Simulation summary

r²SCAN run on ZrRh3Zn2 (P-3m1), (10-10) surface, 7.5 Å film finished: γ_surf = 2.1 J/m2
r²SCAN+rVV10 run on MnNi6Zn (P4/mmm), neutral Ni vacancy (site 1 of 2), 32-atom cell, from the pure elements finished: defect formation energy = 1.8 eV
HSE06 run on cubic thorium(IV) sulfide(110) surface (Fm-3m, no. 225), 11.7 Å thin film finished: average nearest-neighbor distance ⟨dNN⟩ = 2.792 Å, slab thickness between the outermost nuclei = 9.517 Å, min. internuclear distance = 2.705 Å
PET-MAD-S 1.6 (machine-learned potential) run on NaCl-type barium polonide finished: longitudinal sound velocity vl (polycrystalline) = 2.862 km s⁻¹, polycrystalline transverse sound velocity = 1.608 km s⁻¹, θD^el = 149.0 K
r²SCAN+D4 run on InHS (P-1), Cl substituting for S, 1 in 8 finished: substitution energy = 0.8 eV
MACE-MPA-0+D3(BJ) (machine-learned potential) run on MgZnSe2 (Cm), neutral Zn vacancy (site 1 of 3), 24-atom cell, from the pure elements finished: defect formation energy = 3.1 eV
r²SCAN run on monoclinic CuIn2S2Se2 (C2, no. 5), neutral S vacancy, 35-atom cell, chemical potentials of the pure elements finished: defect formation energy = 1.1 eV
HISS+SOC run on trigonal SbTeCl (P3m1, no. 156), 2D sheet, 3 monolayers (remark: doubtful) finished: E_vac − EF = 7.4 eV
LDA run on monoclinic Ge2ZrF8 (C2/m, no. 12), 2D sheet, 1L (remark: doubtful: it includes the strain energy of another functional's geometry) finished: ΔHf = -3.0 eV atom⁻¹
HSE12s+SOC run on tetragonal HfZrIr2Sb2 (P-42m, no. 111) finished: energy of mixing ΔE_mix (reference states: HfIrSb and ZrIrSb, both in space group P-42m) = -7.670 meV atom⁻¹
HSE06 run on rhombohedral Bi2AsSe(10-10) surface (R-3m, no. 166), 10.6 Å thin film finished: density of electronic states g(E) within roughly 0.2 eV on either side of the Fermi level = 0.225 states/eV per atom
HSE06 run on monoclinic Pb3Sn2Se4Te (Cm, no. 8) finished: theoretical maximum bandgap in the neighbourhood of the Fermi energy = 0.623 eV, theoretical HOMO-LUMO gap = 0.623 eV